DFT results

PET-OMat-S (machine-learned potential) run on rhombohedral AlFeO3 in R32, at a pressure of 6 GPa (remark: without LO-TO splitting) finished: highest zone-center phonon frequency = 693 cm-1
HSE06 run on monoclinic AlCu2InO4 in C2/m finished: calculated smallest direct gap = 2.702 eV
LDA run on In3GaP2As2 in Pmm2 finished: formation energy = -0.2 eV/atom
PBE run on monoclinic AuIn2Ni in C2/m (remark: doubtful: it includes the strain energy of another functional's geometry) finished: formation energy = -0.1 eV/atom